Compound  Case  Theory  Remark  Result
reactant complex of the gas-phase protolysis SiF(CH3)2(N(CH3)2) + HF → SiF2(CH3)(N(CH3)2) + CH4  total electron spin 0  ωB97X-D3(BJ)  -  Si-C distance (bond that the reaction breaks) 1.85 Å; Si-C Mayer bond order (bond that the reaction breaks) 1.16; H-F distance (bond that the reaction breaks) 0.98 Å; H-F Mayer bond order (bond that the reaction breaks) 0.85; Si-F distance (bond that the reaction forms) 3.34 Å; Si-F Mayer bond order (bond that the reaction forms) 0.05
metathesis reaction Si(OCH3)4 + Zn(C2H5)2 → Si(CH2CH3)(OCH3)3 + Zn(C2H5)(CH3O) in the gas phase  -  ωB97X-D3(BJ)  -  Si-C distance (new bond in the first product) 1.85 Å; Si-C Mayer bond order (new bond in the first product) 1.12; Hirshfeld charge on the Si in the first product 0.51 e; Zn-O distance (new bond in the second product) 1.78 Å; Zn-O Mayer bond order (new bond in the second product) 0.90; Hirshfeld charge on the Zn in the second product 0.55 e
metathesis reaction SiH2I2 + Ga(CH3)3 → SiHI2CH3 + GaH(CH3)2 in the gas phase  -  ωB97X-D3(BJ)  -  Si-C distance (new bond in the first product) 1.85 Å; Si-C Mayer bond order (new bond in the first product) 1.16; Hirshfeld charge on the Si in the first product 0.27 e; Ga-H distance (new bond in the second product) 1.58 Å; Ga-H Mayer bond order (new bond in the second product) 0.94; Hirshfeld charge on the Ga in the second product 0.47 e
second transition state in the aqueous cleavage of the Si-C bond of Si(OH)2F-CH2SiH3 (a cluster model of SiC or SiCO) by NH2O⁻  3 further explicit waters, etchant at 1 mol/L, associative path; at this point: Si-O forms  B3LYP-D4/C-PCM  -  Si-C distance (bond to the leaving group) 1.920 Å; magnitude of the imaginary frequency 86 cm-1; Si-O distance (forming bond) 2.283 Å; angle between the forming bond and the bond to the leaving group 175 degrees
transition state of the gas-phase reaction RuCp2 + Si(NH2)(OSiH3)3 → Ru(NH2)Cp + Si(OSiH3)3(cyclo[CHCHCHCHCH])  singlet path, step 2 of 2; second reactant: a molecular model of an amino group on oxide; surface modeled: silicon oxynitride  ωB97X-D3(BJ)  another of the model's groups binds in the highest saddle, which may lie too low  Si-C distance (bond that the reaction forms) 1.87 Å; Si-C Mayer bond order (bond that the reaction forms) 1.02
the intermediate in the aqueous cleavage of the Si-C bond of Si(OH)2-CH2 in the ring Si(OH)2CH2(SiH2CH2)2 (a cluster model of SiC or SiCO) by HF2⁻  3 further explicit waters, etchant at 1 mol/L, associative path; at this point: adduct  B3LYP-D4/C-PCM  -  Si-C distance (bond to the leaving group) 1.887 Å; Si-F distance (new bond) 1.785 Å; angle between the new bond and the bond to the leaving group 90 degrees
transition state of the gas-phase ligand exchange Pt(CH3)2(cod) + SiH2I2 → Pt(CH3)(cod)I + SiH2ICH3  singlet path, step 1 of 2; cod: 1,5-cyclooctadiene  ωB97X-D3(BJ)  -  Si-C distance (bond that the reaction forms) 2.95 Å; Si-C Mayer bond order (bond that the reaction forms) 0.08
first transition state in the aqueous cleavage of the Si-C bond of SiF3-CH2Si(OH)3 (a cluster model of SiC or SiCO) by HF2⁻  3 further explicit waters, etchant at 1 mol/L, associative path; at this point: Si-F forms and H transfer  B3LYP-D4/C-PCM  -  Si-C distance (bond to the leaving group) 1.833 Å; magnitude of the imaginary frequency 189 cm-1; Si-F distance (forming bond) 2.246 Å; angle between the forming bond and the bond to the leaving group 86 degrees